Calculated properties

| crystal | space group | case | theory | remark | result |
|---|---|---|---|---|---|
| OH-terminated amorphous InGaZnO4 (6.9 OH nm⁻²) | - | band of the O-H stretch of weakly hydrogen-bonded OH bonded to Ga (one mode per cell) at the reacting site before the step O-H* + O-ZnEt* → (O)2Zn* + C2H6 (earlier: ZnEt2 binds at O-H and loses Et as C2H6), 1.2 nm² surface cell | r2SCAN+rVV10 | one small patch, and a learned potential made the glass | average length of the stretching bonds 0.969 Å; longitudinal Cartesian force constant between the bonded atoms 47.2 eV/Å²; hydrogen-to-oxygen distance in the hydrogen bond 2.29 Å |
| zinc-blende silicon carbide | - | boron dopant on a carbon site, total magnetization (μB): 1 for q = 0, 0 for q = -1 | DD-r2SCAN | such values missed their lab check | full width at half maximum of the emission band at 0 K for electron capture at charge 0 0.46 eV |
| amorphous In-Zn-O with In:Zn = 1:1 | - | O atom (bonded to 3 In and 1 Zn; 3.79 Å from the defect) at interstitial H (charge +1; as a hydroxyl; nearest metals In at 2.6 Å, In at 2.7 Å, In at 2.8 Å, Zn at 3.0 Å and In at 3.1 Å) | LAK on r2SCAN geometries | such values missed their lab check; a learned potential made the glass | ¹⁷O QCC (C_Q) -2.03 MHz |
| amorphous In-Ga-Zn oxide (In:Ga:Zn = 1:1:2) | - | O atom (bonded to 3 In and 1 Zn; 2.87 Å from the defect) at interstitial H (charge +1; as a hydroxyl; nearest metals Zn at 2.4 Å, In at 2.6 Å, In at 2.7 Å, Zn at 2.9 Å and Zn at 3.0 Å) | r2SCAN | such values missed their lab check; a learned potential made the glass | ¹⁷O QCC (C_Q) -2.23 MHz; EFG asymmetry parameter η 0.73 |
| MoB | I41/amd | - | PBEsol | not checked against measurements | electron-phonon interaction constant lambda 0.383; λ_tr (∥ a) 0.414; transport electron-phonon coupling constant λ_tr along c 0.371; ω_log 31.9 meV |
| Pt(MeCp)Me3 adsorbed on bare Si(100), with buckled dimers (p(2×2)) | - | molecular adsorption, coverage 0.85 nm⁻² | r2SCAN+rVV10 | partly dissociated, with a bond stretched by over 18%; at best metastable, as a reacted form is lower in r2SCAN+rVV10 | largest change in d(Pt–C) from the free to the adsorbed molecule 1.521 Å; largest change in d(C–H) from the free to the adsorbed molecule 0.019 Å |
| conversion of surface-bound NH3 to surface-bound NH2 and one H adatom on Ir(211) with acac preadsorbed at an areal density of 1.6 nm⁻² | - | 1.82 nm² cell, acac: acetylacetonate | RPBE//rev-vdW-DF2 | not checked against measurements; the layer rearranges into a lower form than its reference; the layer has a lower arrangement that the search missed; the search may have missed a lower arrangement of the layer | reaction energy E_rxn, non-interacting separate adsorbates -0.42 eV |
| hydroxyl-covered (0001) facet of hexagonal-phase La2O3 (10.0 OH/nm²) | - | band of the bend of OH bonded to Hf and two La (the highest in wavenumber of 4 such; one mode per cell) at the reacting site before the step O-HfCl3* + H2O → O-HfCl2(OH)* + HCl (earlier: HfCl4 binds at O-H and loses Cl as HCl), 1.2 nm² surface cell | PBEsol | not checked against measurements; one of several forms of this termination; rough, from few k-points | total in-plane IR intensity per cell (both components added) 280 km/mol |
| diffusion of the N vacancy along the Σ3 (112)[1-10] symmetric tilt grain boundary in rock-salt TiN | - | - | PBEsol | not checked against measurements | migration barrier along [1-10] 2.38 eV; migration barrier along [11-1] 3.81 eV; lowest activation energy for migration along the boundary minus that in the bulk -1.33 eV; migration barrier in the easiest direction minus the bulk's, plus the segregation energy -1.77 eV |
| ligand-exchange pathway from TaH2(CH3)Cl2 + BH3 to TaH3Cl2 + BH2CH3 in the gas phase | - | - | collision theory for hard spheres 5 Å across | not checked against measurements; no saddle was found, and the real rate may be far lower; the pair may be trapped as a complex | log10 of an upper limit on the rate constant (cm³ molecule⁻¹ s⁻¹) at 100 °C in the high-pressure limit -9.2; log10 of an upper limit on the rate constant (cm³ molecule⁻¹ s⁻¹) at 200 °C in the high-pressure limit -9.2; log10 of an upper limit on the rate constant (cm³ molecule⁻¹ s⁻¹) at 300 °C in the high-pressure limit -9.1; log10 of an upper limit on the rate constant (cm³ molecule⁻¹ s⁻¹) at 400 °C in the high-pressure limit -9.1 |
| bare monoclinic-phase HfO2 (001) substrate | - | surface Hf atom (bonded to 5 O, and to O of the adsorbate; 0.8 Å below the adsorbate-free surface's top heavy atom; one of 2 alike) beside intact adsorbed Si(OEt)4, surface coverage 0.95 nm⁻² | r2SCAN+rVV10 | the surface is metastable, as it has a lower form; partly dissociated, with a bond stretched by over 18%; at best metastable, as a reacted form is lower | min. Hf-O bond distance 1.96 Å; largest bond length d(Hf–O) 2.26 Å; substrate–adsorbate bond distance d(Hf–O) 2.15 Å |
| amorphous GeSe | - | one H2O molecule | r2SCAN on r2SCAN+rVV10 geometries | not checked against measurements; a learned potential made the glass | solution energy at the most stable site (relative to the free gas, negative if bound, median of 5 cells) -0.33 eV |
| the aqueous cleavage of the Si-H bond of Si(OSiH3)2(SiH3)-H (a cluster model of silicon's native oxide) by HF2⁻ | - | 3 further explicit waters, etchant at 1 mol/L, associative path | LC-ωPBE-D3(BJ)/SMD//B3LYP-D4 | this method missed its lab check | Gibbs energy of activation for TS1 measured from the separated reactants (Si-F formation and H transfer, 25 °C) 53.9 kJ mol⁻¹; ΔG(INT) vs. separated reactants (adduct, 25 °C) 38.6 kJ mol⁻¹; ΔG‡ of TS2 (Si–H scission with H transfer, 25 °C) measured from the separated reactants 65.1 kJ mol⁻¹ |
| H2 adsorbate on the IrAl(110) slab with mixed Al–Ir termination and a pre-existing Cl adlayer of 8.8 atoms/nm² | - | supercell area of 1.02 nm² | rev-vdW-DF2 | - | H–H bond length in the adsorbate 0.75 Å |
| HfZrO4 | Pc | Sc on Hf's site next to interstitial H, an ordered alloy, in its lowest form at each charge | DD-r2SCAN | not checked against measurements | lowest principal value of the force dipole tensor at defect charge q = 0 (positive when it dilates the crystal) -0.7 eV; second-largest principal component of the elastic dipole tensor for charge state 0 (positive if the defect expands the lattice) 2.4 eV; highest principal component of the elastic dipole tensor, P_max (charge state 0, positive for expansion of the host) 4.9 eV |
| amorphous Ga-Zn-O with Ga:Zn = 1:5 | - | O atom (neighbours Zn at 1.89 Å (which has 4 O), Ga at 1.90 Å (5 O), Zn at 1.94 Å (4 O); 3.5 Å from the defect) at an O vacancy (charge 0; the missing O was bonded to 1 Ga and 3 Zn; nearest metals Zn at 1.6 Å, Ga at 1.6 Å, Zn at 2.4 Å, Zn at 2.4 Å and Ga at 3.2 Å), broadened by 1 eV, energy scale aligned to the experimental peak of ZnO | LAK with a full core hole on r2SCAN geometries | not checked against measurements; a learned potential made the glass | maximum cross-section σ_max of the 1st of 4 O K-edge absorption peaks 0.86 Mb; cross section at the 2nd of 4 maxima in the O K-edge NEXAFS 0.80 Mb; photoabsorption cross-section σ at the 3rd of 4 O K-edge peaks 0.45 Mb; O K-edge XAS peak cross-section (peak 4 of 4) 0.42 Mb |
| aqueous-phase acidic Si–Cl hydrolysis with H3O⁺ in a Si(SiH3)3–Cl cluster representing silicon after halogen etching | - | +1 explicit H2O, [etchant] = 1 M, direct attack, no adduct formed | ωB97M-V/SMD//B3LYP-D4 | this method missed its lab check; rough, as its top isn't a saddle; with so few waters the barrier may be far off | gas-phase electronic energy term in the Gibbs free energy barrier ΔG‡ at 25 °C 85.7 kJ mol⁻¹; implicit-solvent correction to the activation free energy at 25 °C -20.2 kJ mol⁻¹; zero-point energy contribution to the Gibbs free energy of activation at 25 °C 6.0 kJ mol⁻¹; thermal enthalpy term in the activation free energy at 25 °C -0.5 kJ mol⁻¹; entropic contribution (−TΔS‡) to the Gibbs free energy of activation at 25 °C 45.0 kJ mol⁻¹ |
| Ta4N5 | I4/m, No. 87 | fluorine hopping between interstitial positions, via kick-out of N by F, along the fastest direction [001], p(F2) = 1 bar, assuming a dilute solution and no compound formation | r2SCAN + harmonic transition-state theory | not checked against measurements; one hop wasn't confirmed by a DFT saddle, so a barrier may be higher | log₁₀ of the permeability Φ (atoms m⁻¹ s⁻¹) at 100 °C -21.2; log₁₀ of the permeability Φ (atoms m⁻¹ s⁻¹) at 400 °C -3.6; log₁₀ of the permeability Φ (atoms m⁻¹ s⁻¹) at 800 °C 4.7 |
| TiN(001)/m-HfO2(010)/TiN(001) stack with 7.5 extra O atoms per nm² | - | added O atom (bonded to 4 Ti at 1.98 to 2.27 Å; 0.3 Å into the electrode from the electrode's outer plane) at interstitial O (0.3 Å into the electrode from the electrode's outer plane) in a stack | LAK ΔSCF on r2SCAN geometries | atoms' shifts narrowly missed their lab check; one small model of the interface; includes a wider rearrangement of the stack; atoms move off their sites | O 1s XPS peak position in binding energy (E_F = 0, calibrated to one measured peak) 530.37 eV |
| amorphous In-Zn-O with In:Zn = 1:5 | - | Zn atom (bonded to 4 O; 3.42 Å from the defect) at an O vacancy (charge +2; the missing O was bonded to 4 Zn; nearest metals Zn at 1.9 Å, Zn at 2.0 Å, Zn at 2.1 Å, Zn at 2.9 Å and Zn at 3.3 Å) | HSE06 on r2SCAN geometries | such values missed their lab check; a learned potential made the glass | C_Q(⁶⁷Zn) 12.5 MHz |
| β-Si3N4(0001) with 6.0 NH2 and 6.0 NH per nm² | - | band of the N-C stretch of CH2 bonded to C and N (mixed with the N-C stretch of CH3 bonded to N; the higher in wavenumber of 2 such; one mode per cell) at the reacting site before the step N-Hf(NH2)(NEtMe)2* + NH3 → N-Hf(NH2)2(NEtMe)* + HNEtMe (earlier: Hf(NEtMe)4 binds at N-H and loses NEtMe as HNEtMe, then NH3 replaces the grafted group's NEtMe with NH2, releasing HNEtMe), 1.5 nm² cell | r2SCAN+rVV10 | - | average length of the stretching bonds 1.454 Å; longitudinal Cartesian force constant between the bonded atoms 18.6 eV/Å²; band composition (share of the assigned motion) 38 % |
| amorphous In-Ga-Zn-O (In:Ga:Zn = 1:4:1) | - | O atom (bonded to 3 In and 1 Ga; 3.11 Å from the defect) at interstitial H (charge -1; as H on metal; nearest metals In at 1.7 Å, Ga at 2.6 Å, In at 2.7 Å, Ga at 2.8 Å and Zn at 2.8 Å) | r2SCAN | such values missed their lab check; a learned potential made the glass; usually not the lowest form at this charge | ¹⁷O QCC (C_Q) -2.79 MHz; EFG asymmetry parameter η 0.35 |
| product complex of the gas-phase protolysis Ta((CH3)3CN)(N(CH3)2)3 + CH3OH → Ta((CH3)3CN)(N(CH3)2)2(CH3O) + HN(CH3)2 | - | spin-zero state | PBE0-D3(BJ)//ωB97X-D3(BJ) | not checked against measurements | enthalpy at 298 K with respect to the infinitely separated reactants -105.9 kJ mol⁻¹ |
| sinoite (disilicon dinitride oxide) | - | chromium dopant on a silicon site, charge -2, spin 2, about C1 symmetry, nucleus: Cr with 1 O at 1.90 Å and 3 N at 1.97 to 2.10 Å, part of the defect and with the most spin | HSE06 | - | local spin population from Voronoi analysis 3.615 electrons; local s-channel spin population (PAW-sphere projection) 0.035 electrons; PAW-sphere p spin population of the atom 0.052 electrons; integrated d spin density inside the atomic PAW sphere 3.452 electrons |
| gas-phase ion-pair formation e⁻ + MgCpPh → MgPh⁺ + Cp⁻ + e⁻ | - | - | ωB97M-V//ωB97X-D3(BJ) | not checked against measurements | 0 K thermochemical limit for the reaction 8.39 eV |
| SrO-terminated (001) face of tetragonal SrTiO3, bare to begin with, after each of 0.8 O per nm² is replaced by 2 F | - | reaction O(surface) + F2(g) → 2 F(surface) + 1/2 O2(g), 1.21 nm² supercell | RPBE//r2SCAN+rVV10 | not checked against measurements | coverage-averaged reaction energy, 0 → this coverage -5.63 eV |
| P adatom on Mg(0001) | - | - | RPBE | not checked against measurements | energy change on adsorbing an isolated atom on the surface (negative if bound) -3.539 eV |
| a single Au adatom on monolayer WSe2 under 3% of biaxial tension | - | - | r2SCAN+rVV10 | - | nearest-neighbor Se distance at the lowest-energy site 2.52 Å; vertical distance above the outermost atom of the clean surface, at the minimum-energy site 2.21 Å; Bader partial charge at the energetically preferred site -0.13 e; adatom local spin magnetic moment, magnitude, by Hirshfeld analysis at the energetically most favorable site 0.61 Bohr magnetons |
| In-site Sn with added F close to the a-HfO2/a-In2O3 interface | - | within non-crystalline In2O3, 6.6 Å from interface no. 1 | HSE06 | one site in one model; one charge is only metastable; the glass itself may hold the carrier; the passivant doesn't stay bonded at the defect; includes a wider rearrangement of the stack; involves a charge at which the stack's own anions bond to each other; this method missed its lab check | (+2/+1) charge transition level above the VBM of amorphous In2O3 2.18 eV |
| Zn-site W with added H close to the a-Al2O3/a-InGaZn4O7 interface | - | within non-crystalline Al2O3, 0.0 Å from interface no. 1 | HSE06 | one site in one model; the passivant doesn't stay bonded at the defect; its depth differs with its charge | spin-only total magnetic moment of the supercell, charge state +5 0.00 Bohr magnetons |
| amorphous SiO2 slab bearing 1.4 free OH groups per square nanometer | - | recoil ejection of Si from the surface, Si recoil perpendicular to and away from the surface, site 1.27 Å below the outermost atom, 4 Si–O surface bonds, cell area 1.45 nm², 0 K | r2SCAN molecular dynamics | not checked against measurements; a learned potential made the glass | outward kinetic energy of the emitted silicon atom far from the surface, estimated for a recoil of 23.43 eV 0.49 eV; outward kinetic energy of the emitted silicon atom far from the surface, estimated for a recoil of 27.56 eV 5.65 eV |
| zircon-type hafnium silicate | - | complex formed by a boron dopant on a silicon site and hydrogen at an interstitial site, charge -1, spin 1/2, about C1 symmetry, nucleus: O with 1 B at 1.44 Å and 2 Hf at 2.12 to 2.26 Å, 1.44 Å from the atom with the most spin | HSE06 | this charge is never the stable one | isotropic ¹⁷O hyperfine constant A_iso -39.5 MHz; anisotropic ¹⁷O hyperfine coupling constant b (A∥ = a + 2b) -6.31 MHz; ¹⁷O quadrupolar coupling constant C_Q -4.22 MHz; EFG asymmetry parameter η 0.84; local spin population from Voronoi analysis 0.044 electrons; local s-channel spin population (PAW-sphere projection) 0.004 electrons |